Simulation summary

With LDA, we obtain for a (11-20) slab of InAl2PSb2 [P3m1, no. 156] (6.4 Å thick layer) an ionization potential (IP) of 5.16 eV.
Calculations on a (100) slab of gallium aluminum nitride (GaAlN2) [Pca21, no. 29] (10.9 Å thick layer) with LDA yield an ionization potential (IP) of 5.94 eV.
Calculations on the (110) surface of YTaO4 [I41md] (12.2 Å film) with HSEsol yield an ionization potential (IP) of 8.10 eV.
With rVV10, we obtain for a sheet of Mo3S2Se3Te [Cm] (1 layer) (remark: doubtful) an ionization potential (IP) of 5.16 eV.
With rev-vdW-DF2, we obtain for a (110) slab of titanium sulfide (TiS) [I41md, no. 109] (11.3 Å thick layer) an ionization potential (IP) of 3.52 eV.
With GGA-PBEsol, we obtain for a 2D sheet of tin zinc telluride (SnZnTe2) (remark: doubtful) an ionization potential (IP) of 5.64 eV.
With GGA-PBEsol, we obtain for a (001) slab of TiSiO4 [P-421m, no. 113] (11.4 Å thick layer) an ionization potential (IP) of 5.07 eV.
Calculations on a (100) slab of beryllium zinc tin arsenide (BeZnSn2As4) [I-4, no. 82] (8.6 Å thick layer) with HSE yield an ionization potential (IP) of 5.06 eV.
With LAK, we obtain for a (100) slab of ST12 Ge (H-terminated 5.9 Å slab) an ionization potential (IP) of 5.37 eV.
With r2SCAN+D3(BJ), we obtain for a (110) slab of scandium indium aluminum nitride (Sc2InAlN4) [P4mm, no. 99] (4.5 Å thick layer) an ionization potential (IP) of 4.02 eV.
Calculations on a 2D sheet of scandium sulfide (Sc2S3) with r²SCAN yield an ionization potential (IP) of 7.38 eV.
Calculations on a (010) slab of sigma-Ni2P2O7 (9.8 Å thick layer) with GGA-PBEsol (remark: not the ground state) yield an ionization potential (IP) of 6.45 eV.
Calculations on a (11-20) slab of aluminum bismuth sulfide (AlBiS2) [R-3m, no. 166] (10.5 Å thick layer) with HISS yield an ionization potential (IP) of 5.38 eV.
With r2SCAN+SOC, we obtain for a (010) slab of InGa3N2Sb2 [Cm, no. 8] (9.5 Å thick layer) an ionization potential (IP) of 4.83 eV.
With HSE12s, we obtain for a (110) slab of GeSi2 [I41/amd, no. 141] (H-terminated 12.4 Å slab) an ionization potential (IP) of 5.24 eV.
With GGA-PBEsol, we obtain for a (10-10) slab of barium strontium sulfide (Ba2SrS3) [P-3m1, no. 164] (3.8 Å thick layer) an ionization potential (IP) of 3.46 eV.
With HISS+SOC, we obtain for a (100) slab of Ag2HgGeSe4 [I-42m, no. 121] (5.9 Å thick layer) an ionization potential (IP) of 6.56 eV.
Calculations on a (100) slab of Ga5As4Sb [I-4, no. 82] (9.1 Å thick layer) with r²SCAN yield an ionization potential (IP) of 4.80 eV.
With rev-vdW-DF2, we obtain for a 2D sheet of indium gallium selenide (InGaSe2) [Imm2, no. 44] (2L) an ionization potential (IP) of 5.75 eV.
With LDA, we obtain for a (100) film of BeZn2Te3 (about 8 Å thick ({110} on the underlying cubic axes), with S for the outermost Te) an ionization potential (IP) of 5.67 eV.
With r2SCAN+D4, we obtain for a (100) slab of Cu2SiS3 [Imm2, no. 44] (10.9 Å thick layer) an ionization potential (IP) of 5.42 eV.
With HSE, we obtain for the (010) surface of Cu2HgSiSeTe3 [Cm] (4.3 Å film) (remark: doubtful: the cells may differ in a second way, such as a distortion that only some of them made, so their differences needn't come from the stated change) an ionization potential (IP) of 5.68 eV.
Calculations on a (11-20) slab of rubidium potassium silver antimonide (Rb3K2AgSb2) [R-3m, no. 166] (9.1 Å thick layer) with AM05 yield an ionization potential (IP) of 1.99 eV.
With r2SCAN+D3(BJ), we obtain for a (100) slab of Cd5Se4Te [I-4, no. 82] (19.5 Å thick layer) an ionization potential (IP) of 5.74 eV.